Calculated properties

a-InZnO (In:Zn = 1:1), Zn atom (bonded to 4 O; 3.73 Å from the defect) at an O vacancy (charge 0; the missing O was bonded to 1 In and 2 Zn; nearest metals Zn at 1.4 Å, Zn at 1.7 Å, In at 1.9 Å, Zn at 3.4 Å and Zn at 3.5 Å) by r²SCAN (remark: not checked against measurements; a learned potential made the glass; with the core hole its sign may differ) => initial-state ΔBE(Zn 1s) vs. the Zn mean in the defect-free film -0.01 eV, Zn 1s binding energy shift in the initial-state approximation, relative to the same atom without the defect -0.08 eV